* Ta$_2$GaSe$_2$ (R-3m), -1.5% (0001) biaxial strain: r2SCAN+D3(BJ) density of states within about 0.2 eV of the Fermi level 0.430 states/eV per atom, energy relative to the unstrained cell 5.247 meV/atom, mean in-plane stress, positive in tension -2.834 GPa
* TaSe2 (Fmm2): HSEsol+SOC density of states within about 0.2 eV of the Fermi level 0.492 states/eV per atom, mean Fermi velocity 3.862 10⁵ m/s
* CoAu$_4$Cu$_5$ (P3m1): LAK density of states within about 0.2 eV of the Fermi level 0.369 states/eV per atom, spin polarisation near the Fermi level -25.58 %, largest spin moment on one atom 2.136 μB
* Co$_2$Cu$_4$Al (C2/m): TM density of states within about 0.2 eV of the Fermi level 0.652 states/eV per atom, spin polarisation near the Fermi level -34.47 %, largest spin moment on one atom 1.135 μB
* La$_4$Co$_2$ZnCd$_2$ (Pm), -1.5% (001) biaxial strain: PBEsol density of states within about 0.2 eV of the Fermi level 0.802 states/eV per atom, energy relative to the unstrained cell 2.526 meV/atom, mean in-plane stress, positive in tension -1.026 GPa
* CmPt$_2$ (Fd-3m), external pressure of 6 GPa: r²SCAN density of states within about 0.2 eV of the Fermi level 0.378 states/eV per atom, spin polarisation near the Fermi level 19.63 %, largest spin moment on one atom 6.859 μB
* NbCu$_7$ (Fm-3m), using the NbCo$_7$ cell parameters: OFR2 density of states within about 0.2 eV of the Fermi level 0.920 states/eV per atom
* Fe$_6$IrGa (R-3m): PBEsol density of states within about 0.2 eV of the Fermi level 0.816 states/eV per atom, spin polarisation near the Fermi level -27.15 %, shear modulus (Hill average) 75.30 GPa, Young's modulus (Hill average) 201.2 GPa, elastic constant C11 362.4 GPa, elastic constant C12 148.7 GPa